DFT results

Compound  Symmetry  Case  Method  Remark  Result  observed
C20H16Br4FeS8Se8  P-1  +1% uniaxial strain along [010]  r2SCAN+D3(BJ)  -  calculated band gap 0.00 eV  -
monoclinic ordered In0.875Al0.125N  Cm, monoclinic  at p = 8 GPa  r²SCAN  -  electron effective mass 0.07 m₀  -
rhombohedral Mg1 Pb2 S5 Sn2  R3m, rhombohedral  at p = 8 GPa  GGA-PBEsol  -  average DOS within approximately ±0.2 eV of the Fermi level 0.068 states/eV per atom  -
monoclinic ordered CdAlSi0.5Ge0.5O4F  C2, monoclinic  -  HSE  -  elastic Debye temperature θ_D 523.9 K  -
trigonal Mo1 Nb1 S6 Ti1  P3m1, trigonal  -  GFN1-xTB (tight binding)  doubtful: it relaxed to a cell whose proportions differ from the given one's by over 8%  average DOS within approximately ±0.2 eV of the Fermi level 0.850 states/eV per atom  -
tetragonal Ga1 Mg2 Zr1  I4/mmm, tetragonal  -  r²SCAN  -  average DOS within approximately ±0.2 eV of the Fermi level 0.887 states/eV per atom; average Fermi velocity 3.641 10⁵ m/s  -
cubic Ir1 Ti3  Fm-3m, cubic  -  GGA-PBEsol  not the ground state; without LO-TO splitting  highest optical phonon frequency at Γ 233 cm⁻¹  -
Co4PtRh3  R3m  at 5 GPa  r²SCAN  -  volume change -2.237 %  -
monoclinic ordered Tl2Cd0.5Hg0.5Te2  P2/m, monoclinic  -  DFT-LDA  doubtful: it includes the strain energy of another functional's geometry  ΔE_f -0.09 eV atom⁻¹  -
trigonal ordered In0.5Ga0.5P  P3m1, trigonal  biaxial ε_∥ = -1.5%, (0001) plane  HSE  -  calculated minimum direct energy gap 1.499 eV; orientationally averaged effective hole mass (harmonic average) 0.300 m₀  unstrained In0.5Ga0.5P (alloy, F-43m): band gap 1.9 eV (298 K, direct, random alloy (disordered Ga/In))
TlSe-type InGaTe2  I4/mcm  +3% uniaxial strain along [100], other dimensions held  MACE-MPA-0 (machine-learned potential)  -  elastic strain energy 2.584 meV atom⁻¹; uniaxial stress σ (positive in tension) 0.837 GPa  -
monoclinic In1 S2 Sb1  P2/m, monoclinic  -  BEEF-vdW  doubtful: it includes the strain energy of another functional's geometry  ΔE_f -0.34 eV atom⁻¹  -
rhombohedral Hf5 S3 Zr1  R3, rhombohedral  -  MS-B86bl  -  average DOS within approximately ±0.2 eV of the Fermi level 0.278 states/eV per atom  -
tetragonal Bi2 Ca2 Se1 Sr2  I4/mmm, tetragonal  at p = 1 GPa  AM05  -  calculated minimum direct energy gap 0.385 eV  -
hexagonal Au1 Sn1 Zr1  P-6m2, hexagonal  -  revTPSS  -  average DOS within approximately ±0.2 eV of the Fermi level 0.545 states/eV per atom  -
WMoS3Te  -  sheet, +3.2% biaxial strain in its plane  r²SCAN  -  avg. NN distance r_NN 2.479 Å; distance between the outermost atomic planes 3.417 Å; smallest first-neighbour distance of sulfur 2.417 Å; distance from S to its farthest first-shell neighbor 2.456 Å  -
MnFeCoNi  R3m  -  PET-OMat-S (machine-learned potential)  without LO-TO splitting  highest optical phonon frequency at Γ 285 cm⁻¹  -
Fe10CoNi  P-1  -  r²SCAN  -  ΔE_f -0.08 eV atom⁻¹  -
Al4PAs3  Amm2  -  PET-OMAD-S+D3(BJ) (machine-learned potential)  -  G_VRH 37.16 GPa; aggregate Young's modulus Y (VRH) 96.04 GPa; Hill-averaged Poisson ratio 0.292; Vickers hardness H_V from an empirical formula 5.611 GPa; longitudinal wave speed c_L in a polycrystal 6.025 km/s; polycrystalline transverse sound velocity 3.264 km/s  -
tetragonal Al1 La2 Lu1 O6  I4/m, tetragonal  -  GGA-PBEsol  -  electron effective mass 0.74 m₀  -
trigonal Ge2 Se1 Sn1 Te2  P-3m1, trigonal  biaxial ε_∥ = +1%, (11-20) plane  PET-MAD-S 1.6 (machine-learned potential)  -  elastic strain energy 1.541 meV atom⁻¹; average in-plane stress (tensile positive) 0.892 GPa  -
triclinic C18H12Br4  P-1, triclinic  -  r2SCAN+D3(BJ)  -  calculated minimum direct energy gap 1.462 eV  -
triclinic Ga1 Li7  P-1, triclinic  -  HSE  -  minimum optical phonon frequency ω_min at the Γ point (imaginary modes negative) 103.2 cm⁻¹  -
cubic O6 Sn1 Sr2 Zr1  Fm-3m, cubic  -  HSE  -  calculated band gap 5.88 eV  -
CuCPS  R3m  -  GGA-PBEsol  -  calculated band gap 0.33 eV  -
triclinic Ga1 Ge1 In2 Zn2  P1, triclinic  -  PET-MAD-S 1.6 (machine-learned potential)  doubtful  V/N 20.1 A^3/atom  -
W18O49  P2/m  +1.5% biaxial strain in the (001) plane  r²SCAN  doubtful  elastic strain energy 8.987 meV atom⁻¹  -
orthorhombic Mg3 Se2 Te1  Immm, orthorhombic  -  GGA-PBEsol  doubtful  electron effective mass 0.26 m₀  -
monoclinic Fe2 Mn2 Ni1 Pd1 Pt2  C2/m, monoclinic  -  r²SCAN  -  average DOS within approximately ±0.2 eV of the Fermi level 0.488 states/eV per atom; spin polarization P close to the Fermi level -48.41 %; G_VRH 70.84 GPa; aggregate Young's modulus Y (VRH) 187.5 GPa; maximum site-projected spin moment 4.023 Bohr magnetons; Hill-averaged Poisson ratio 0.324  -
P  Pa-3  -  rev-vdW-DF2  -  median optical transition energy 3.230 eV  -
tetragonal Ag3 Ni2  I4/mmm, tetragonal  -  GGA-PBEsol  -  minimum optical phonon frequency ω_min at the Γ point (imaginary modes negative) 85.29 cm⁻¹  -
tetragonal Be1 Co2 Si1  P4/mmm, tetragonal  -  WC  -  average DOS within approximately ±0.2 eV of the Fermi level 0.415 states/eV per atom; average Fermi velocity 2.645 10⁵ m/s  -